First-principles data

Al2O3 on Si(001), O atom (bonded to 3 Al at 1.79 to 1.98 Å; 2.0 Å from the defect's centre; 2.5 Å into the amorphous Al2O3 from the interface) at an O vacancy (charge +2; 3.8 Å into the amorphous Al2O3 from the interface) in a stack / PBEsol ΔSCF on HSE06 geometries (remark: atoms' shifts narrowly missed their lab check; one small model of the interface; includes a wider rearrangement of the stack; an unsure alignment; a final state kept from drawing electrons into an empty level) / core-level O 1s binding-energy shift (relative to the same atom without the defect) 0.50 eV / initial-state part of the O 1s shift (relative to the same atom without the defect) 0.74 eV / final-state (screening) part of the O 1s shift (relative to the same atom without the defect) -0.24 eV
amorphous In-Ga-Zn oxide (In:Ga:Zn = 3:1:1), O atom (neighbours Ga at 1.85 Å (which has 4 O), In at 2.07 Å (6 O), In at 2.14 Å (6 O)), defect-free, quenched sample 5 / r2SCAN ΔSCF (remark: not checked against measurements; a learned potential made the glass) / core-level O 1s binding-energy shift (relative to its element's mean in the defect-free film) 0.32 eV